Compound  Space group  System  Functional  Lowest zone-centre optic mode frequency (negative when imaginary) [cm⁻¹]
BaAuGa2  Cmcm, #63  -  PET-OMAD-S (machine-learned potential)  50.57
C3H20N4O10  Fmm2, #42  at 2 GPa  r2SCAN+D3(BJ)  69.39